DFT results

Ru2PtCuAl2 (Cmmm); MACE-MPA-0 (machine-learned potential); lowest optical-branch frequency at the BZ center (negative for an imaginary mode) 80.90 1/cm
Cs2IBr3F2 (I4mm); PET-MAD-S 1.6 (machine-learned potential); G_VRH 3.86 GPa; VRH Young's modulus 10.67 GPa; highest Γ-point phonon frequency of the simulation cell 302.8 1/cm; ΔE_mix vs. P4/mmm CsI2F and P4/mmm CsBr2F -24.20 meV/atom; ν_VRH 0.384
YTiSi2O7 (C2); HSE06; calculated largest eigenvalue gap in the neighborhood of the Fermi level 3.264 eV; calculated gap between the highest occupied and lowest unoccupied levels 3.264 eV; largest local magnetic moment (spin contribution) 0.783 μB
strontium polonide (Fm-3m); r2SCAN; B0 31 GPa
ScAuOSe (P21), neutral O vacancy (site 1 of 2), 32-atom cell, from the pure elements; r2SCAN+D3(BJ)-ATM (remark: doubtful: it includes the strain energy of another functional's geometry); defect formation enthalpy ΔHf 6.23 eV
PdCr2Te4 (I4_1/amd), neutral antisite palladium on the tellurium sublattice (PdTe), 28-atom cell, chemical potentials of the pure elements; LDA (remark: doubtful: it includes the strain energy of another functional's geometry); defect formation enthalpy ΔHf 2.96 eV
(0 1 0) CdZn4Se2Te3 surface (Cm), 6.3 Å thick layer; HISS; calculated band gap 2.89 eV
CrMoF6 (R-3), neutral Mo-on-Cr antisite, 32-atom cell; PBEsol; mean density of states in a window of roughly ±0.4 eV centred on EF 0.133 states/eV per atom; near-EF spin polarization 93.12 %; net magnetic moment of the simulation cell (spin only) 24 μB; largest local magnetic moment (spin contribution) 2.705 μB
(1 0 0) Ba2CuN2 surface (I4/mmm), 6.0 Å thick layer; r2SCAN+SOC; mean density of states in a window of roughly ±0.2 eV centred on EF 0.598 states/eV per atom
GaAl5As3Sb3 (Cm), neutral antisite gallium on the aluminum sublattice (GaAl) (site 2 of 5), 24-atom cell, chemical potentials of the pure elements; r2SCAN (remark: doubtful); defect formation enthalpy ΔHf 0.03 eV
Y6Ge2As3Se (P-1), neutral antisite arsenic on the germanium sublattice (AsGe), supercell size: 36 atoms; LDA; mean density of states in a window of roughly ±0.4 eV centred on EF 0.327 states/eV per atom
NbW3Co2Ni2Ge4 (Pm); HSE06; average volume per atom 13.4 A^3/atom